LDA (VWN) predicts that AlN (P-6m2) (remark: doubtful: it includes the strain energy of another functional's geometry) has an energy relative to the wurtzite structure of 782.2 meV/atom.
revPBE predicts that InN (P6̄m2, no. 187) (atoms initially in the WC-type arrangement) (remark: doubtful: it includes the strain energy of another functional's geometry) has an energy relative to the wurtzite structure of 598.2 meV/atom.
DFT (PBE) predicts that zinc-blende GaN (F-43m) has an energy relative to the wurtzite structure of 5.34 meV/atom.
non-SCC DFTB (tight binding) gives BN (P6₃/mmc, no. 194) an energy relative to the wurtzite structure of 2066 meV/atom.